DFT results

chalcopyrite CuAlTe₂ by the RPA on a second structure type (on r2SCAN's orbitals) → RPA total energy of the α-NaFeO₂-type polymorph relative to this structure 254 meV per atom, absolute value of the energy difference ΔE with respect to the α-NaFeO₂ structure type in the random-phase approximation 254 meV per atom
InSn2Sb (I-42d) by the RPA on a second structure type (on r2SCAN's orbitals) → RPA total energy of the α-NaFeO₂-type polymorph relative to this structure 22 meV per atom, absolute value of the energy difference ΔE with respect to the α-NaFeO₂ structure type in the random-phase approximation 22 meV per atom
Cd₂OTe (I4̄2d) by the RPA on a second structure type (on r2SCAN's orbitals) → RPA total energy of the α-NaFeO₂-type polymorph relative to this structure 225 meV per atom, absolute value of the energy difference ΔE with respect to the α-NaFeO₂ structure type in the random-phase approximation 225 meV per atom
chalcopyrite ZnSnAs₂ by the RPA on a second structure type (on r2SCAN's orbitals) → RPA total energy of the α-NaFeO₂-type polymorph relative to this structure 251 meV per atom, absolute value of the energy difference ΔE with respect to the α-NaFeO₂ structure type in the random-phase approximation 251 meV per atom
Zn₂OSe (I4̄2d) by the RPA on a second structure type (on r2SCAN's orbitals) → RPA total energy of the α-NaFeO₂-type polymorph relative to this structure 377 meV per atom, absolute value of the energy difference ΔE with respect to the α-NaFeO₂ structure type in the random-phase approximation 377 meV per atom
In2GeSe (I-42d) by the RPA on a second structure type (on r2SCAN's orbitals) → RPA total energy of the α-NaFeO₂-type polymorph relative to this structure 123 meV per atom, absolute value of the energy difference ΔE with respect to the α-NaFeO₂ structure type in the random-phase approximation 123 meV per atom
AgAlTe2 (I-42d) by the RPA on a second structure type (on r2SCAN's orbitals) → RPA total energy of the α-NaFeO₂-type polymorph relative to this structure 156 meV per atom, absolute value of the energy difference ΔE with respect to the α-NaFeO₂ structure type in the random-phase approximation 156 meV per atom